Computed values

Σ25 (430)[001] symmetric tilt grain boundary in bcc Nb by r2SCAN -> minimum Nb-Nb internuclear distance 2.57 Å